Calculated properties

Calculations on BaHgS2 (space group Pmc21) with r2SCANh yield a calculated E_g (direct) of 2.06 eV, a bandgap calculated with spin–orbit coupling (SOC) of 1.99 eV, a D_calc of 5.88 g/cm3 and an energy relative to competing phases of -32 meV per atom. In experiments on it, the density is 5.92 g/cm³ (measured density). Calculations on Zn4BeS5 (space group I-4) with DFT-HSE06 yield a calculated E_g (direct) of 3.94 eV. Calculations on Ni3(PO4)2·8H2O (space group C2/m) with r2SCAN+U+rVV10 yield a calculated E_g (direct) of 4.34 eV. With r2SCAN+U, we obtain for BaV10O17 (space group C2/c) a calculated E_g (direct) of 0.85 eV. Calculations on Mg3Se2S (space group Cc) with DFT-HSE06 yield a calculated E_g (direct) of 3.81 eV. With DFT-HSE06, we obtain for Bi2SeS2 (space group R-3m) a calculated E_g (direct) of 1.22 eV and a bandgap calculated with spin–orbit coupling (SOC) of 0.47 eV. With DFT-HSE06, we obtain for Na2La(CO3)(PO4) (space group P21/m) a calculated E_g (direct) of 6.03 eV. Calculations on Ba3SrO4 (space group Amm2) with DFT-HSE06 yield a calculated E_g (direct) of 3.52 eV. With DFT-HSE06, we obtain for Cr2(PO4)(P2O7) (space group C2/c) a calculated E_g (direct) of 0.56 eV, a D_calc of 3.23 g/cm3 and an energy relative to competing phases of 61 meV per atom. Calculations on AlSbO3 (space group R-3) with DFT-HSE06 yield a calculated E_g (direct) of 4.94 eV. Calculations on indium monophosphide (InP) with DFT-HSE06 yield a calculated E_g (direct) of 1.42 eV and a bandgap calculated with spin–orbit coupling (SOC) of 1.39 eV. Experiment gives it a band gap of 1.35 eV (cubic (-43m)). Calculations on pyrochlore-type scandium pyrosilicate with DFT-HSE06 yield a calculated E_g (direct) of 5.75 eV.